Compound & Space group & System & measured & Method & Remark & Result \\
\hline
fluorinated alpha-Al$_2$O$_3$(0001), 15.3 F/nm² & - & reaction Al* + F* + Hdmae(g) → Al(dmae)* + HF(g) (dmae = 2-dimethylaminoethoxide) at a top Al atom (originally bonded to 3 O and 3 F), simulation cell with a 1.37 nm² cross-section parallel to the surface & - & ωB97M-V//r²SCAN+rVV10 & not checked against measurements & reaction energy of the ligand's uptake -0.05 eV \\
gaseous GaS & - & name: gallium monosulfide & - & CCSD(T)//ωB97X-D3(BJ) & not checked against measurements & vertical ionization energy 9.40 eV; adiabatic ionization energy 8.92 eV; vertical electron affinity 2.73 eV; anion vertical detachment energy 2.77 eV \\
4H-SiC & P6$_3$mc & carbon–chlorine complex ($\mathrm{C_{Si}}$–$\mathrm{Cl_{C}}$), 4H host, defect with charge +1 and Cs point-group symmetry & - & r²SCAN & - & mean distance from C to 3 C neighbours (for the defect's C) 1.613 Å; net spin moment 0 μB \\
WF$_6$/α-quartz SiO$_2$(0001), geminal silanol density 9.7 nm⁻² & - & intact molecule, surface coverage 0.70 nm^-2 & - & RPBE-D3//r²SCAN+rVV10 & the same calculation in r2SCAN+rVV10 missed its lab check & adsorption energy (negative if bound) -0.27 eV \\
product-complex minimum on the gas-phase potential energy surface for HfI$_4$ + SiCl(OSiH$_3$)$_3$ → HfClI$_3$ + SiI(OSiH$_3$)$_3$ & - & singlet; second reactant: a molecular model of a chloride; surface modeled: silica & - & r²SCAN-D4//ωB97X-D3(BJ) & not checked against measurements & enthalpy at 298 K relative to the separated reactants -6.3 kJ/mol \\
the reaction Ti(Cp)* → Ti(cyclo[CCHCHCHCH])* + H* on Al-terminated γ-TiAl(110) & - & - & - & r²SCAN+rVV10//rev-vdW-DF2 & the same calculation in rev-vdW-DF2 missed its lab check; the energy of spin polarization is rev-vdW-DF2's; the slab's lower magnetic state isn't used & activation barrier from the adsorbed reactant 1.79 eV \\
reaction GeH$_3$(NH$_2$)(g) + e⁻ → GeH$_2$(NH$_2$)⁻(g) + H(g) & - & - & - & r²SCAN-D4//ωB97X-D3(BJ) & not checked against measurements & thermochemical threshold energy at 0 K 1.98 eV \\
cubic BAs & - & molybdenum substitutional on boron ($\mathrm{Mo_{B}}$) & - & G₀W₀@r²SCAN + r²SCAN relaxation energies & less sure for a partly filled d or f shell; not converged with the cell's size; not checked against measurements & transition level above valence band (0/-1) 1.45 eV \\
gas-phase reaction GaMe(OMe)2 → Ga(OMe)2 + Me & - & - & - & CCSD(T)//PBE0-D3(BJ) & not checked against measurements & bond dissociation enthalpy at 298 K 327.0 kJ/mol \\
hydroxylated m-ZrO$_2$($\bar{1}$11) with 4.5 bridging OH/nm² & - & HfCl4 adsorbed on a full inhibitor layer of butanethiol (bound by BuSH + OH* → C4H9S* + H2O; 3.0 per nm²), less one molecule per cell,, supercell area 1.33 nm², p$_{gas}$ = 10 Pa & - & transition-state theory on HSE06-D3(BJ)//r²SCAN+rVV10 & not checked against measurements; with estimated vibrations & log10 of the equilibrium fractional coverage by the intact molecule, ignoring reactions (250 °C) 0.0 \\
clean (0001) surface of ruthenium & - & RuO4 adsorbed on a full inhibitor layer of butylphosphonic acid (bound by BuPO3H2 → PC4H10O3* + ½ H2; 5.7 per nm²), less one molecule per cell,, cell footprint 1.57 nm² & - & rev-vdW-DF2//r²SCAN+rVV10 & not checked against measurements; it binds more strongly between the inhibitors; the adsorbed precursor is ionized, so this holds only at about one per cell; the reference layer relaxed to a lower form & molecular adsorption energy (negative if bound) -1.19 eV \\
RuAl & Pm$\bar{3}$m & suspended (110)-oriented film, 2.95 nm in thickness,, slab of 14 atomic layers, ordered O adlayer (7.9 atoms/nm²) on the top surface, 300 K, transport along [001] & - & RPBE on rescaled r²SCAN geometries & not checked against measurements; functionals differ widely on its moments & ballistic conductance per width 43.9 G₀/nm; ballistic conductance per cross-sectional area 1.14 ×10¹⁵ S/m²; ratio to the bulk's ballistic conductance per area 0.917; ratio to the bulk's conductivity (at the same constant relaxation time) 0.727; ratio to the clean film's ballistic conductance (along the same crystal direction) 0.972 \\
CH$_2$C(O)CHC(CH)O* → CH$_2$C(O)CHC(C)O* + H* on Rh(211) & - & - & - & r²SCAN+rVV10//rev-vdW-DF2 & the same calculation in rev-vdW-DF2 missed its lab check; the slab's lower magnetic state isn't used & activation barrier from the adsorbed reactant 0.62 eV \\
clean C54-TiSi$_2$(001) slab & - & surface Ti atom (bonded to 2 H and 7 Si; level with the adsorbate-free surface's top heavy atom) beside intact adsorbed trisilylamine, at a coverage of 0.64/nm² & - & RPBE ΔSCF on r²SCAN+rVV10 geometries & its lab check passed, but had no case like this; the thin slab distorts; the surface is metastable, as it has a lower form; at best metastable, as a reacted form is lower; a bond of the surface opens & core-level Ti 2p3/2 binding-energy shift (relative to the substrate's own line) 0.56 eV \\
bare NiSi(010), in the setting Pnma, whose b is the shortest axis & - & RuO4 adsorbed, 1.13 nm² cell & - & r²SCAN+rVV10 & the adsorbed molecule has a nearly broken bond; the slab has a lower form & change in the cell's dipole moment on adsorption (positive if its positive end points outward) -0.53 e Å; change in work function on adsorption 0.85 eV; zero-point correction to the adsorption energy 0.05 eV; harmonic entropy of adsorption (250 °C, 1 bar) -185 J/(mol K) \\
Ge–O bond cleavage in GeF$_3$-OGe(OH)$_3$ (a cluster model of GeO$_2$) by HF in aqueous solution & - & 1 M etchant, 3 more waters treated explicitly, associative channel & - & B3LYP-D4/C-PCM & this method missed its lab check & Gibbs energy rise at 25 °C (between the two points that set ωB97M-V's barrier) 29.4 kJ/mol \\
InGaZnO$_4$ (amorphous) & - & Ga atom (bonded to 4 O; 3.04 Å from the defect) at an O vacancy holding two H (charge 0; as two H on metals; the missing O was bonded to 1 Ga and 3 Zn; nearest metals Zn at 1.7 Å, Zn at 1.9 Å, Zn at 2.5 Å, Ga at 3.1 Å and In at 3.4 Å) & - & HSE06 on r²SCAN geometries & such values missed their lab check; a learned potential made the glass; the sign means little, as η is near 1 & quadrupole coupling C_Q of ⁷¹Ga -18.8 MHz \\
a free-standing (101) film of 6 cation layers cut from rutile (P42/mnm) TiO2 & - & at -2% biaxial strain, bare & - & r²SCAN+rVV10 & not checked against measurements & mean cation Bader charge in cation layer 1 (counted from the surface, mean of both faces) 2.30 e; mean cation Bader charge in cation layer 2 (counted from the surface, mean of both faces) 2.35 e; mean cation Bader charge in cation layer 3 (counted from the surface, mean of both faces) 2.36 e \\
(001)-oriented polar orthorhombic Hf$_{0.5}$Zr$_{0.5}$O$_2$ (space group Pca2_1) between short-circuited (110)-oriented tungsten electrodes & - & 8 cation planes thick, ordered alloy, bcc W strained to fit the film, abrupt single-domain model, polarization counted from cubic fluorite, with 1 O added for each outermost cation at its top interface, polarized toward the top interface & - & r²SCAN+rVV10 & not checked against measurements; includes any change in the interface's reconstruction & energy change from the stoichiometric interface (relative to O2 at 0 K, uncorrected) -4.11 eV per O added \\
an isolated pair of neutral Zr and Pd atoms & - & lowest electronic state found, head-on collision, by centre-of-mass energy & - & scalar-relativistic PBE0 & not checked against measurements & distance of closest approach (at 1 eV) 1.779 Å; distance of closest approach (at 3 eV) 1.706 Å; distance of closest approach (at 10 eV) 1.559 Å; distance of closest approach (at 30 eV) 1.371 Å; distance of closest approach (at 100 eV) 1.130 Å; distance of closest approach (at 300 eV) 0.910 Å \\
Cu(111) + 27.3 F/nm² (adsorbed on the bare surface) & - & removal of one surface atom as CuF2(g), simulation cell with a 0.66 nm² cross-section parallel to the surface & - & rev-vdW-DF2//r²SCAN+rVV10 & not checked against measurements; a rebuilt layer, which a real surface needn't reach; an upper bound; its electronic state is in doubt & removal energy (at the easiest site found, with any ligands taken from the surface) 2.62 eV \\
Σ97 (5 5 12)[1-10] symmetric tilt grain boundary in bcc Ta & - & - & - & r²SCAN & not checked against measurements; may depend on the cell's size & work of separation 4.99 J/m² \\
H$_2$O$_2$ on clean W(110) & - & intact molecule, surface coverage 0.88 nm^-2 & - & r²SCAN+rVV10 & at best metastable, as a reacted form is lower in r2SCAN+rVV10 & deformation energy of the surface 0.08 eV; deformation energy of the adsorbate 0.04 eV; interaction energy of the deformed adsorbate and surface -1.14 eV; nonlocal dispersion term of the adsorption energy -0.20 eV; zero-point energy change on adsorption 0.00 eV; highest harmonic wavenumber of the adsorbate 3626 cm-1 \\
[Ga(C$_4$H$_3$O$_6$)(H$_2$O)$_3$] in water & - & octahedral, singlet, ligand bound by 1 alcohol O and 2 carboxyl O, protonated at alcohol O; ligand, in any protonation state: L-tartrate & - & B3LYP-D4/C-PCM with no outer waters & - & highest harmonic wavenumber 3801 cm-1 \\
dicobalt hexacarbonyl tert-butylacetylene adsorbed on Mo(110), with half a layer of O in threefold hollows (2×1) & - & coverage 0.55 per nm², intact & - & rev-vdW-DF2 & not checked against measurements; at best metastable, as a reacted form is lower in r2SCAN+rVV10 & adsorption energy (negative if bound) -1.32 eV \\
Pt(111) with subsurface interstitial O & - & areal oxygen concentration 2.1 nm⁻², lowest-energy configuration with the atom in the first 2.15 Å below the surface & - & rev-vdW-DF2 & - & largest displacement of a host atom 0.61 Å; strain energy of the host lattice 1.50 eV \\
PtSi & Pnma & (101)-oriented surface, outer planes as cut: Si/Pt2/Pt/Pt at depths of 0.0/0.2/1.7/1.8 Å, axes: 5.7 × 3.6 × 6.0 Å & PtSi (Pnma): work function = 5.4 eV (300 K) & r²SCAN+rVV10//rev-vdW-DF2 & not checked against measurements & work function 4.85 eV \\
amorphous Si$_3$N$_4$ film surface with NH$_2$ and NH site densities of 4.3 and 4.3 nm⁻², respectively & - & reaction N-H* + WF6 → N-WF5* + HF, cell footprint 1.16 nm² & - & HSE06-D3(BJ)//r²SCAN+rVV10 & r2SCAN+rVV10 missed its lab check on barriers; its edge-sharing tetrahedra may be unusually reactive; one patch of a glass that a learned potential made; the adsorbed molecule has a nearly broken bond; the saddle may be that of another motion; the slab has a lower form & activation barrier (from the adsorbed state) 0.63 eV \\
t-ZrO$_2$:Ba (P42/nmc) with 3.12% Ba on the cation sublattice and 1.56% charge-compensating V_O on the O sublattice & - & lattice-matched to the polar phase's (001) plane under -2% biaxial strain, own minimum-energy orientation, cation disorder from a single Zr$_{31}$BaO$_{63}$ SQS & - & r²SCAN+rVV10 & - & mean Bader charge of Ba 1.53 e; mean Bader charge of Zr 2.69 e; mean Bader charge of O -1.35 e \\
freestanding MoS$_2$ monolayer with adsorbed WF$_6$ & - & intact molecule, surface coverage 0.72 nm^-2 & - & r²SCAN+rVV10 & not checked against measurements & adsorption energy (negative if bound) -0.29 eV \\
Ag & Fm-3m & H trapped at a vacancy & - & PBEsol on rescaled r²SCAN geometries & not checked against measurements & log10 of the vacancies per host atom needed to trap half of the H (100 °C) -2.8; log10 of the vacancies per host atom needed to trap half of the H (400 °C) -1.8; log10 of the vacancies per host atom needed to trap half of the H (800 °C) -1.3 \\
XeF$_2$ on the bare (110) surface of rutile SnO$_2$ & - & coverage 0.78 per nm², reacted: split into XeF (on O) and F (on Sn), 1 Xe-F bond opened & - & rev-vdW-DF2//r²SCAN+rVV10 & not checked against measurements; depends on the slab's thickness; other products may be lower & reactive adsorption energy from the gas (negative if exothermic) -1.85 eV \\